| Compound | Case | Functional | Remark | Result |
|---|---|---|---|---|
| gas-phase reaction Ga(iPr-amd)3 + H2O → Ga(OH)(iPr-amd)2 + HiPr-amd | iPr-amd: N,N'-diisopropylacetamidinato | ωB97M-V//PBE0-D3(BJ) | not checked against measurements; the barrier from the reactants' complex may be much higher | one-step activation enthalpy at 298 K relative to the separated reactants 28.0 kJ mol⁻¹; Gibbs free energy of activation at 298 K and 1 bar (one step, relative to separated reactants) 78 kJ mol⁻¹; Gibbs free energy of activation at 500 K and 1 bar (one step, relative to separated reactants) 112 kJ mol⁻¹; Gibbs free energy of activation at 700 K and 1 bar (one step, relative to separated reactants) 146 kJ mol⁻¹ |
| gas-phase reaction Ru(CH2CHCH2)2(cod) → Ru(cyclo[CH2CH2CHCHCH2CHCHCH])(CH2CHCH2) + CH3CHCH2 | cod: 1,5-cyclooctadiene | ωB97M-V//PBE0-D3(BJ) | this method missed its lab check on main-group barriers | enthalpy barrier at 298 K for one step 256.2 kJ mol⁻¹ |